| compound | functional | remark | result |
|---|---|---|---|
| monoclinic MoO2(010) on top of cubic InSb(100) | r2SCAN+rVV10 | - | shortest interatomic distance across the interface 2.13 angstrom; interfacial dipole energy 1.72 eV |
| NbO deposited on BeTe(110) | r2SCAN | - | interfacial energy γ -0.94 J/m² |
| a-HfO2–crystalline Nb3ScC4 interface | r2SCAN | a learned potential made the glass; this method failed its lab check | effective work function (EWF) 4.266 eV |
| In0.1875Al0.8125P/Al0.5625Ga0.4375As on GaAs(001) | HSE06 + SOC | - | E_c(Al0.5625Ga0.4375As) - E_c(In0.1875Al0.8125P) 0.478 eV; E_v(In0.1875Al0.8125P) - E_v(Al0.5625Ga0.4375As) -0.560 eV; calculated band gap of In0.1875Al0.8125P 2.039 eV; calculated band gap of Al0.5625Ga0.4375As 1.956 eV |